First-principles data

r2SCAN+rVV10 with HSE06 band edges gives interstitial H in 2H-MoSe2 (P63/mmc) (remark: a charge may not be stable; not checked against measurements) a lowest stable charge of -1 e. PBEsol on r2SCAN geometries gives an additional Co atom in F-doped silica glass (SiOF) with 7% F (charge +2, Fermi level at mid-gap, mean over cells' lowest sites) (remark: not checked against measurements; the glass is a bond-switching model) a solution energy (against bulk Co) of 5.25 eV and a solution energy (against a free Co atom) of -0.57 eV. rev-vdW-DF2 gives substitutional W on the B site (W_B) in freestanding monolayer h-BN (remark: such values missed their lab check) a transition level above valence band (+2/+1) of -1.46 eV, a transition level relative to the vacuum level (+2/+1) of -7.43 eV, a transition level above valence band (+1/0) of 0.88 eV, a transition level relative to the vacuum level (+1/0) of -5.09 eV, a transition level above valence band (0/-1) of 4.31 eV and a transition level relative to the vacuum level (0/-1) of -1.67 eV. r²SCAN predicts that an O atom (bonded to 4 In; 3.97 Å from the defect) at interstitial H (charge -1; as a hydroxyl; nearest metals In at 2.7 Å, In at 2.8 Å, In at 2.9 Å, In at 3.0 Å and In at 3.1 Å) in non-crystalline In2O3 (remark: not checked against measurements; a learned potential made the glass; it may ionize in a larger cell; metals trap two of the electrons, and in HSE06 such forms are almost never as stable as charge +1; without the cell's charged background, about 0.2 eV higher per unit of positive charge; with the core hole its sign may differ) has an initial-state O 1s binding-energy shift (relative to its element's mean in the defect-free film) of 0.18 eV and an initial-state O 1s binding-energy shift (relative to the same atom without the defect) of 0.08 eV. r2SCAN-D4/SMD//B3LYP-D4 gives Ge–F bond cleavage in [GeF4-F]⁻ by OH⁻ in aqueous solution (3 further explicit waters, etchant at 1 mol/L, associative path) (remark: this method missed its lab check; continuum solvation is poor at so high a charge) a Gibbs energy barrier at 25 °C (largest rise from the reactants or any minimum reached first) of 58.8 kJ/mol and a log10 of the Eyring rate per bond in s⁻¹ (25 °C, 1 mol/L of etchant) of 2.5. HSE06 predicts that interstitial O in beta-Si3N4 (P63/m) (charge -1, spin 1/2, about Cs symmetry, nucleus: O with 1 Si at 1.76 Å, part of the defect and with the most spin) (remark: this charge is never the stable one) has a net p spin on the atom (in its PAW sphere) of 0.644 electrons. ωB97M-V//ωB97X-D3(BJ) predicts that gaseous HfCl(OMe)2 (name: chlorodimethoxohafnium) has a Hf 5d share of the orbital emptied by vertical ionization of 56 %, a Hf 6s share of the orbital emptied by vertical ionization of 38 %, a share of the orbital emptied by vertical ionization that lies outside the free atoms' occupied shells of 6 % and a root-mean-square radius of the orbital emptied by vertical ionization of 1.7 Å. r2SCAN+rVV10 gives a full inhibitor layer of ethanol (bound by EtOH + OH* → C2H5O* + H2O) on amorphous Ta2O5 with 4.7 OH/nm² (1.27 nm² cell, 4.7 molecules per nm²) (remark: one patch of a glass that a learned potential made; the slab has a lower form) a diameter of the widest opening once the most weakly held molecule is removed of 3.1 Å, a fraction of the surface covered by the molecules' van der Waals spheres of 0.81, a diameter of the widest opening of 2.3 Å and a mean height of the molecules' top atoms above the surface of 1.7 Å.